{"compound": "Zn-site-doped ZnO (P63mc, [Ta]/([Ta]+[Zn]) = 6.25%, N_Ta = 2.6×10²¹ cm⁻³)", "system": "periodic neutral doping, host r2SCAN lattice, site symmetry 1, without spin-orbit coupling", "method": "TASK on r²SCAN geometries", "remark": "not checked against measurements; the host is distorted throughout the cell; another form is close in energy, and other methods may prefer it; its carriers are neither clearly free nor bound; the conduction band edge is ill-defined", "shift on doping of the lowest level into which the conduction band edge splits [eV]": -1.075, "spectral weight of the lowest level into which the conduction band edge splits [%]": 48, "shift on doping of the second-lowest level into which the conduction band edge splits [eV]": 0.977, "spectral weight of the second-lowest level into which the conduction band edge splits [%]": 35}
{"compound": "InP (space group F-43m) doped with Pb to 1.2×10²¹ cm⁻³ (6.25% substitution of In)", "system": "without spin-orbit coupling, r2SCAN+rVV10 cell size and shape kept as before doping, periodically spaced neutral dopants", "method": "HSE06 on r²SCAN geometries", "remark": "not checked against measurements; its carriers are neither clearly free nor bound; the conduction band edge is ill-defined", "shift on doping of the lowest level into which the conduction band edge splits (majority spin) [eV]": -0.693, "spectral weight of the lowest level into which the conduction band edge splits (majority spin) [%]": 54, "shift on doping of the second-lowest level into which the conduction band edge splits (majority spin) [eV]": 0.437, "spectral weight of the second-lowest level into which the conduction band edge splits (majority spin) [%]": 44}
{"compound": "AlSb (F-43m) with S on 6.25% of the Sb sites (1.1×10²¹ cm⁻³)", "system": "periodic array of neutral dopants, at the undoped r2SCAN+rVV10 lattice, no spin-orbit coupling", "method": "DFT-r2SCAN", "remark": "not checked against measurements; its carriers are neither clearly free nor bound; the conduction band edge is ill-defined", "shift on doping of the lowest level into which the conduction band edge splits [eV]": -0.179, "spectral weight of the lowest level into which the conduction band edge splits [%]": 52, "shift on doping of the second-lowest level into which the conduction band edge splits [eV]": 0.056, "spectral weight of the second-lowest level into which the conduction band edge splits [%]": 40}
{"compound": "InAlP2 (P-4m2) with Se on 3.12% of the P sites (6.8×10²⁰ cm⁻³)", "system": "ordered alloy, periodic array of neutral dopants, at the undoped r2SCAN lattice, no spin-orbit coupling", "method": "LAK on r²SCAN geometries", "remark": "not checked against measurements", "shift on doping of the lowest level into which the conduction band edge splits [eV]": -0.130, "spectral weight of the lowest level into which the conduction band edge splits [%]": 45, "shift on doping of the second-lowest level into which the conduction band edge splits [eV]": 0.023, "spectral weight of the second-lowest level into which the conduction band edge splits [%]": 50}
{"compound": "c-BN:O (F-43m) with O_N on 6.25% of N sites, 5.3×10²¹ cm⁻³", "system": "without spin-orbit coupling, periodic arrangement of neutral dopant atoms, undoped bulk r2SCAN cell dimensions", "method": "DFT-r2SCAN", "remark": "not checked against measurements", "shift on doping of the lowest level into which the conduction band edge splits [eV]": -1.043, "spectral weight of the lowest level into which the conduction band edge splits [%]": 31, "shift on doping of the second-lowest level into which the conduction band edge splits [eV]": 0.222, "spectral weight of the second-lowest level into which the conduction band edge splits [%]": 66}
{"compound": "InAlP2 (P-4m2) with Ge on 3.12% of the P sites (6.8×10²⁰ cm⁻³)", "system": "ordered alloy, periodic array of neutral dopants, at the undoped r2SCAN lattice, no spin-orbit coupling", "method": "DFT-r2SCAN", "remark": "not checked against measurements", "shift on doping of the lowest level into which the conduction band edge splits (minority spin) [eV]": 0.005, "spectral weight of the lowest level into which the conduction band edge splits (minority spin) [%]": 49, "shift on doping of the second-lowest level into which the conduction band edge splits (minority spin) [eV]": 0.045, "spectral weight of the second-lowest level into which the conduction band edge splits (minority spin) [%]": 49}
{"compound": "N-doped Si3Ge (P-4m2, 3.12% of Ge sites substituted, 3.8×10²⁰ cm⁻³)", "system": "ordered alloy, periodic neutral dopants, undoped r2SCAN lattice, site symmetry m, no SOC", "method": "TASK on r²SCAN geometries", "remark": "not checked against measurements; another form is close in energy, and other methods may prefer it; the conduction band edge is ill-defined", "shift on doping of the lowest level into which the conduction band edge splits (minority spin) [eV]": -0.216, "spectral weight of the lowest level into which the conduction band edge splits (minority spin) [%]": 37, "shift on doping of the second-lowest level into which the conduction band edge splits (minority spin) [eV]": 0.120, "spectral weight of the second-lowest level into which the conduction band edge splits (minority spin) [%]": 58}
{"compound": "heavily magnesium-doped 4H-SiC (P6_3mc) with 1.56% carbon-site substitution (7.6×10²⁰ cm⁻³)", "system": "periodic array of neutral dopants, hexagonal site beside 4 Si, at the undoped r2SCAN lattice, site symmetry m, no SOC", "method": "LAK on r²SCAN geometries", "remark": "not checked against measurements; another form is close in energy, and other methods may prefer it", "shift on doping of the lowest level into which the conduction band edge splits (minority spin) [eV]": -1.596, "spectral weight of the lowest level into which the conduction band edge splits (minority spin) [%]": 8, "shift on doping of the second-lowest level into which the conduction band edge splits (minority spin) [eV]": 0.042, "spectral weight of the second-lowest level into which the conduction band edge splits (minority spin) [%]": 60, "shift on doping of the third-lowest level into which the conduction band edge splits (minority spin) [eV]": 0.160, "spectral weight of the third-lowest level into which the conduction band edge splits (minority spin) [%]": 8}